| Formula | Symmetry | Case | Theory | Remark | Highest zone-center phonon [cm-1] |
|---|---|---|---|---|---|
| ordered Ga0.25Al0.75Sb0.75As0.25 | Pmm2 | (100)-plane biaxial strain: -0.75% | HSE | without LO-TO splitting | 354 |
| HfNiCu | I4mm | - | r²SCAN | without LO-TO splitting | 216 |
| Ag4Zn | Immm | - | BEEF-vdW | without LO-TO splitting | 144 |
| LuYO3 | P21/m | - | r2SCAN+D3(BJ) | without LO-TO splitting | 648 |
| ordered ScTe0.5S0.5 | P63/mmc | - | BEEF-vdW | without LO-TO splitting | 326 |
| CdCu6In | P-6m2 | - | HSE | without LO-TO splitting | 204 |
| AuSn2 | R-3m | - | HSE | doubtful; without LO-TO splitting | 103 |
| MnGaGe | P4/nmm | -3.6% biaxial strain in the (100) plane, other dimensions held | PET-OMat-S (machine-learned potential) | without LO-TO splitting | 302 |